Simulation summary

HSE06 on r²SCAN geometries run on amorphous In-Ga-Zn oxide (In:Ga:Zn = 2:1:2), Ga atom (bonded to 4 O; 3.62 Å from the defect) at an O vacancy (charge 0; the missing O was bonded to 1 In and 3 Zn; nearest metals Zn at 1.5 Å, Zn at 1.6 Å, In at 2.0 Å, Zn at 3.1 Å and Ga at 3.6 Å) (remark: such values missed their lab check; a learned potential made the glass) finished: quadrupole coupling C_Q of ⁷¹Ga = -12.0 MHz